Calculated properties

- amorphous InGaZnO4, In atom (bonded to 5 O; 3.84 Å from the defect) at an O vacancy holding one H (charge -1; as H on metal; the missing O was bonded to 1 In, 2 Ga and 1 Zn; nearest metals Zn at 1.8 Å, Ga at 2.2 Å, Ga at 2.4 Å, In at 2.5 Å and Ga at 2.9 Å): LAK on r²SCAN geometries (remark: such values missed their lab check, which had only other elements; a learned potential made the glass; it may ionize in a larger cell; metals trap two of the electrons, and in HSE06 such forms are almost never as stable as charge +1; includes a lasting rearrangement of the glass) quadrupole coupling C_Q of ¹¹⁵In 257 MHz
- the gas-phase ion-pair formation e⁻ + Zr(NH2)2(NMe2)2 → Zr(NH2)(NMe2)2⁺ + NH2⁻ + e⁻: B2GP-PLYP-D3(BJ)//ωB97X-D3(BJ) (remark: not checked against measurements) thermochemical threshold energy at 0 K 8.90 eV
- tungsten carbide (space group #187), freestanding 0.43-nm-thick (0001)-oriented thin film, 3 atomic planes thick, tungsten outermost on each side: RPBE on rescaled r²SCAN geometries (remark: this method missed its lab check on elements' work functions) work function 4.74 eV
- the reaction (CH3)3CNH2* → (CH3)3CNH* + H* on Si-terminated tetragonal WSi2(112): optB88-vdW//rev-vdW-DF2 (remark: the same calculation in rev-vdW-DF2 missed its lab check) activation barrier from the adsorbed reactant 0.99 eV, energy of the transition state relative to the gas-phase reactant -0.45 eV
- the gas-phase reaction GeCl3(NEtMe) → GeCl3(NHMe) + C2H4: CCSD(T)//PBE0-D3(BJ) (remark: not checked against measurements) activation enthalpy at 298 K (one step) 298.7 kJ/mol
- N-on-Cl defect in suspended monolayer β-ZrNCl: r²SCAN+rVV10+SOC (remark: such values missed their lab check) transition level above valence band (+2/+1) -0.23 eV, transition level below conduction band (+2/+1) 2.42 eV, transition level relative to the vacuum level (+2/+1) -7.17 eV, transition level above valence band (+1/0) 0.93 eV, transition level below conduction band (+1/0) 1.26 eV, transition level relative to the vacuum level (+1/0) -6.02 eV
- α-Al2O3 (space group R-3c), Br on O's site, net spin 2 μB at charge +3 and 1 μB at charge +2: DFT-HSE06 (remark: one charge is never the lowest (negative U); the spin is unsure) transition level above valence band (+3/+2) 0.65 eV, transition level below conduction band (+3/+2) 7.47 eV
- a free-standing (100) film of 6 cation layers cut from non-polar orthorhombic (Pbcn) HfO2, indexed on a 4.9 × 5.7 × 5.2 Å cell, at +1.5% biaxial strain, bare: one-shot HSE06 on r²SCAN+rVV10 orbitals and geometries (remark: not checked against measurements) surface energy (mean of both faces, relative to the equally strained crystal) 1.81 J/m2, energy relative to the bulk monoclinic (P21/c) phase without strain 646.8 meV per cation, energy of the equally strained crystal that it was cut from relative to the bulk monoclinic (P21/c) phase without strain 71.6 meV per cation
- In-Ga-Zn oxide (amorphous, 3:1:1 metal atomic ratio), In atom (bonded to 6 O; 3.23 Å from the defect) at interstitial H (charge -1; as H on metal; nearest metals In at 1.9 Å, In at 2.0 Å, In at 2.7 Å, Zn at 2.9 Å and In at 3.2 Å): LAK on r²SCAN geometries (remark: such values missed their lab check, which had only other elements; a learned potential made the glass; usually not the lowest form at this charge; includes a lasting rearrangement of the glass) quadrupole coupling C_Q of ¹¹⁵In 324 MHz
- low-cristobalite SiO<sub>2</sub> (101) facet terminated by single silanols at 4.9/nm², surface O atom (bonded to Si, and to Mo of the adsorbate; 0.4 Å below the adsorbate-free surface's top heavy atom) beside the adsorbed product of the step O-H* + MoCl5 → O-MoCl4* + HCl, surface coverage 0.61 nm⁻²: r²SCAN ΔSCF on r²SCAN+rVV10 geometries (remark: its lab check passed, but had no case like this; the product may have lower forms) core-level O 1s binding energy (from the vacuum level of the adsorbate-free surface, calibrated to one measured line) 538.59 eV, core-level O 1s binding-energy shift (relative to the substrate's own line) 0.62 eV, initial-state part of the O 1s shift (relative to the substrate's own line) 1.93 eV, final-state (screening) part of the O 1s shift (relative to the substrate's own line) -1.31 eV
- the gas-phase reaction TeMe → Te + Me: a collision-limit estimate on PBE0-D3(BJ) (remark: not checked against measurements; spin-orbit coupling is treated only roughly) log10 of an upper bound on the high-pressure rate constant in s⁻¹ (200 °C) -9.5, log10 of an upper bound on the high-pressure rate constant in s⁻¹ (300 °C) -5.0, log10 of an upper bound on the high-pressure rate constant in s⁻¹ (400 °C) -1.9
- single gas-phase pair of neutral Ca and Se atoms, lowest state found, referenced to the free atoms: scalar-relativistic r²SCAN (remark: not checked against measurements) interaction energy (0.6 Å apart) 692.0 eV, interaction energy (0.7 Å apart) 423.9 eV, interaction energy (0.8 Å apart) 274.2 eV, interaction energy (0.9 Å apart) 180.7 eV, interaction energy (1 Å apart) 119.1 eV, interaction energy (1.1 Å apart) 77.96 eV
- Ni2Si (space group Pnma), C trapped at a vacancy of Si, C next to 6 Ni: r²SCAN+rVV10 on rescaled r²SCAN geometries (remark: not checked against measurements) binding energy of interstitial C to the vacancy (positive if they attract, without zero-point energy) 1.51 eV, binding energy of interstitial C to the vacancy (positive if they attract, with zero-point energy from r2SCAN) 1.55 eV
- oxygen vacancy near the interface of (0001)-oriented Al<sub>0.25</sub>Ga<sub>0.75</sub>N with Al<sub>2</sub>O<sub>3</sub>, 3.6 Å into amorphous Al<sub>2</sub>O<sub>3</sub> from interface 1 (Ga face, (0001), of Al<sub>0.25</sub>Ga<sub>0.75</sub>N), site bonded to 3 Al: DFT-HSE06 (remark: one site in one model; a metastable level; includes a wider rearrangement of the stack; not converged with the cell's size; a lower structure may be missing; this method missed its lab check) transition level above valence band of Al0.25Ga0.75N (+2/+1) 3.09 eV, transition level below conduction band of Al0.25Ga0.75N (+2/+1) 0.62 eV, transition level above valence band of amorphous Al2O3 (+2/+1) 3.60 eV, transition level below conduction band of amorphous Al2O3 (+2/+1) 1.84 eV
- vacant O site near the interface of the ZrO<sub>2</sub>/SiO<sub>2</sub> stack on the (001) face of Si, within the amorphous SiO<sub>2</sub> layer adjoining the upper (001) silicon surface, at a distance of 0.1 Å from interface 1, 2 Si in the site's first shell: DFT-HSE06 (remark: one site in one model) net spin moment (charge state 0) 0.00 μB, shortest distance across the vacancy, Si-Si (charge state 0) 2.49 Å
- In-Ga-Zn oxide (amorphous, 4:2:3 metal atomic ratio), In atom (bonded to 5 O at 2.06 to 2.41 Å), non-defective cell, melt-quench realization 6: HSE06 on r²SCAN geometries (remark: such values missed their lab check, which had only other elements; a learned potential made the glass) quadrupole coupling C_Q of ¹¹⁵In 166 MHz